Calculated properties

| Crystal | Space group | Case | Theory | Remark | Result |
|---|---|---|---|---|---|
| hydrogen-passivated Si(100)-2×1 surface with one hydrogen atom on each dimer atom | - | etch step (*Si)2(*SiH)Si(OH) + HF(g) → (*Si)(*SiH)SiF(OH) + *SiH (HF breaking the Si-Si back bond), 1.18 nm² slab model | HSE06-D3(BJ)//r2SCAN+rVV10 with a ωB97M-V cluster correction | r2SCAN+rVV10 missed its lab check on barriers; a lower path may exist | activation barrier (from the adsorbed state) 1.96 eV; transition-state energy (relative to the separated reactants) 1.47 eV; reverse barrier 2.28 eV |
| H-saturated 4H-SiC(0001) | - | reaction AlCH3(g) + H* → AlH(CH3)* (insertion in a surface bond) at a surface Si atom, lateral cell area of 0.98 nm² | transition-state theory on r2SCAN+rVV10 | not checked against measurements | log10 of the rate of crossing the barrier in s⁻¹ (from the gas at 1 Torr, per free site, 1100 °C) 1.6; log10 of the rate of crossing the barrier in s⁻¹ (from the gas at 1 Torr, per free site, 1350 °C) 1.8; log10 of the rate of crossing the barrier in s⁻¹ (from the gas at 1 Torr, per free site, 1600 °C) 2.0 |
| Zr<sub>3</sub>Cu<sub>4</sub>Ge<sub>2</sub> (zirconium copper germanide) | P-62m | relaxed using the r2SCAN functional | PBEsol + Boltzmann transport with a constant mean free path | not checked against measurements | transverse orbital magnetoresistance Δρ/ρ (averaged over three axes, with field times mean free path at 100 T nm) 2.3 %; transverse orbital magnetoresistance Δρ/ρ (averaged over three axes, with field times mean free path at 1000 T nm) 72 %; longitudinal orbital magnetoresistance Δρ/ρ (averaged over three axes, with field times mean free path at 100 T nm) 0.70 %; longitudinal orbital magnetoresistance Δρ/ρ (averaged over three axes, with field times mean free path at 1000 T nm) 9.3 % |
| Ge(100)-(2×1) with coadsorbed OH and H (one pair per dimer, all OH along one edge of the dimer row) | - | band of the antisymmetric deformation of CH3 bonded to Si (6 modes per cell) at the reacting site after the step O-H* + SiMe3(NMe2) → O-SiMe3* + HNMe2, A<sub>cell</sub> = 1.3 nm² | DFT (PBEsol) | not checked against measurements; the product may have lower forms; rough, from few k-points | infrared intensity (per cell, summed over both in-plane directions) 31 km/mol |
| (01-12) surface of α-AlF<sub>3</sub> at its hexacoordinate site | - | ligand transfer F* + SiCl4 → Cl* + SiFCl3, which hands Cl to a top Al atom (originally bonded to 6 F; already with 2 Cl in place of as many F), A = 1.92 nm² per surface cell | HSE06-D3(BJ)//r2SCAN+rVV10 | not checked against measurements; other bonds change too; the ligand ends on another atom | reaction energy (from the separated reactants to the separated products) 0.49 eV |
| splitting of a free CFClBr molecule into neutral CClBr and F fragments | - | - | B2GP-PLYP-D3(BJ)//ωB97X-D3(BJ) | not checked against measurements | bond dissociation energy at 0 K 4.21 eV |
| CoCl2(10-14) | - | top Co atom (originally bonded to 5 Cl) carrying 1 NMe2 (the surface has 1 Cl fewer), 1.49 nm² cell | r2SCAN+rVV10 | - | Bader charge of the Co atom 1.19 e; total Bader charge of the ligands -0.43 e; outward displacement of the Co atom 0.17 Å; length of the Co atom's shortest bond to the surface 2.36 Å; number of the Co atom's remaining bonds to the surface 4 |
| α-quartz SiO2 | P3221 | Ga on Si's site next to P on Si's site, charge -1, spin 1/2, about C1 symmetry, nucleus: P with 4 O at 1.54 to 1.70 Å, part of the defect and with the most spin | PBEsol on HSE06 geometries | this charge is never the stable one; the isotropic part lacks core polarization; in a test radical the isotropic part was over 25% off the all-electron value | isotropic ³¹P hyperfine coupling a 2985 MHz; axial ³¹P hyperfine coupling b (A∥ = a + 2b) 122 MHz |
| SiF<sub>2</sub>I<sub>2</sub>* dissociation to SiF<sub>2</sub>I* + I* on Si-terminated IrSi(011) (cell axes ordered b < a < c) | - | - | optB88-vdW//rev-vdW-DF2 | the same calculation in rev-vdW-DF2 missed its lab check | activation barrier from the adsorbed reactant 0.19 eV; energy of the transition state relative to the gas-phase reactant -0.54 eV |
| the reaction RuO(OH)* + H* → RuO* + H2O* on Al-terminated RuAl(100) | - | - | rev-vdW-DF2 | this method missed its lab check; a lower path, on which other bonds change too, may exist; only an estimate, as no saddle converged | activation barrier from the separately adsorbed reactants 1.12 eV |
| (0001) surface of β-Si<sub>3</sub>N<sub>4</sub> bearing 6.0 NH<sub>2</sub> and 6.0 NH per square nanometer | - | band of the bend of NH bonded to Hf and Si (mixed with the symmetric N-C stretch of CH3 bonded to N; one mode per cell) at the reacting site after the step N-H* + Hf(NMe2)4 → N-Hf(NMe2)3* + HNMe2, A<sub>cell</sub> = 1.5 nm² | r2SCAN+rVV10 | not checked against measurements; the product may have lower forms | infrared intensity (per cell, field normal to the surface) 160 km/mol |
| substitutional Sc on the Al site with a paired N vacancy at the 180° domain boundary on the (10-10) plane in wurtzite AlN | - | inversion domain boundary of zigzag IDB* type, charge state +1, defect occupying (0.333, 0.667, 0) and (0.333, 0.667, 0.5) in paraelectric-cell coordinates, wall area per defect 93 Å², wall advancing as a flat plane | HSE06 on r2SCAN+rVV10 geometries | not checked against measurements | barrier for the same area of wall without the defect 3.071 eV |
| polar orthorhombic (Pca21) ZrO2 | - | (001) film at +1% biaxial strain, single domain, axis 1 the long one and 3 along the polarization as counted from fluorite | r2SCAN+rVV10 | not checked against measurements | elastic constant C44 86 GPa; elastic constant C55 83 GPa; elastic constant C66 116 GPa |
| gaseous NH2I | - | name: iodoamine | PBE0-D3(BJ)//ωB97X-D3(BJ) | not checked against measurements | adiabatic ionization energy 8.83 eV; vertical electron affinity 0.15 eV; adiabatic electron affinity (the anion is in loosely held pieces) 1.53 eV; anion vertical detachment energy (the anion is in loosely held pieces) 3.33 eV |
| the aqueous cleavage of the Si-Si bond of Si(OH)-Si across the dimer of a nine-atom cage cut from Si(100) and capped with H (a cluster model of silicon) by HF2⁻ | - | 3 further explicit waters, etchant at 1 mol/L, associative path | LC-ωPBE-D3(BJ)/SMD//B3LYP-D4 | this method missed its lab check | Gibbs energy barrier at 25 °C (largest rise from the reactants or any minimum reached first) 64.5 kJ/mol; log10 of the Eyring rate per bond in s⁻¹ (25 °C, 1 mol/L of etchant) 1.5 |
| otherwise clean Si(001)-2×1 | - | reaction Cl* + H* → HCl(g) (recombinative desorption) at neighbouring atoms of two dimers in one row (Ge-Cl and Ge-H), 2.36 nm² cell | r2SCAN+rVV10 | - | Cl-H distance at the transition state (a bond that the reaction forms) 1.43 Å; Ge-H distance at the transition state (a bond that the reaction breaks) 2.07 Å; Ge-Cl distance at the transition state (a bond that the reaction breaks) 2.58 Å; lower bound on the transition state's imaginary frequency 74 cm-1 |
| PtCl2(CO)2(a) + SiCl3(a) → PtCl(CO)2(a) + SiCl4(a) step at the silicon-terminated (011) plane of PtSi (indexed with b < a < c) | - | - | harmonic transition-state theory on rev-vdW-DF2 | this method missed its lab check on barriers; a pose with a barely broken bond is lower; further bonds break past the saddle | log10 of the forward rate constant in s⁻¹ (200 °C, per site at unit coverages) 7.6; log10 of the forward rate constant in s⁻¹ (300 °C, per site at unit coverages) 8.4; log10 of the forward rate constant in s⁻¹ (400 °C, per site at unit coverages) 9.0 |
| lone gallium atom on a free-standing one-layer 1T-HfS<sub>2</sub> membrane with two S vacancies, one in each face and as near each other as possible | - | - | HSE06+rVV10 on r2SCAN+rVV10 geometries | the same calculation in r2SCAN+rVV10 missed its lab check | binding energy (at its deepest site, against the free atom, positive if bound) 2.41 eV; energy relative to an adatom on the pristine sheet (at its deepest site) -0.21 eV |
| intermetallic RuSn<sub>2</sub> | I4/mcm | relaxed using the r2SCAN functional | HSE06 + Boltzmann transport with a constant mean free path | the same calculation in r2SCAN missed its lab check; a component's sign depends on the scattering that is assumed | ordinary weak-field Hall coefficient at 295 K (negative if electron-like) (field along a) 1.55 ×10⁻¹⁰ m³/C; ordinary weak-field Hall coefficient at 295 K (negative if electron-like) (field along c) 1.65 ×10⁻¹⁰ m³/C; ordinary weak-field Hall coefficient at 295 K (negative if electron-like) (averaged over directions) 1.58 ×10⁻¹⁰ m³/C |
| intermetallic Al<sub>3</sub>Ti | I4/mmm | random distribution of titanium vacancies, D0_22 phase, defects on 25% of Ti sites, or 6.2 per 100 total sites | DFT (PBEsol) | - | shortest distance from Ti to the nearest Ti 3.76 Å; shortest distance from Ti to the nearest Al 2.68 Å; shortest distance from Al to the nearest Al 2.64 Å |
| gas-phase dissociative electron attachment e⁻ + InMe2(NMe2) → InMe2 + NMe2⁻ | - | - | r2SCAN-D4//ωB97X-D3(BJ) | not checked against measurements | thermochemical threshold energy at 0 K 2.03 eV |
| isolated neutral K–Ca diatomic system | - | spin treatment: unrestricted, state: lowest found | scalar-relativistic CCSD(T) | unlike r2SCAN's | net number of unpaired spins (0.25 Å apart) 1; net number of unpaired spins (0.7 Å apart) 1 |
| wz-GaN with a cation-site Y concentration of 8.33% | - | film orientation (0001), biaxial strain -1%, one Ga<sub>44</sub>Y<sub>4</sub>N<sub>48</sub> SQS, switching path: uniform, via layered hexagonal | r2SCAN+rVV10 | this method missed its lab check; real films switch at far lower fields | intrinsic coercive field from the path's steepest slope (forward) 44.8 MV/cm; intrinsic coercive field from the path's steepest slope (backward) 44.8 MV/cm |
| HfO<sub>2</sub>(-111) (monoclinic, clean surface) | - | C atom (bonded to 4 F) of intact adsorbed CF4, coverage 0.76 × 10¹⁴ cm⁻² | r2SCAN ΔSCF on r2SCAN+rVV10 geometries | its lab check passed, but had no case like this; less sure, as electrons probably drifted into a level that the hole pulls down | core-level C 1s binding energy (from the vacuum level of the adsorbate-free surface, calibrated to one measured line) 301.32 eV |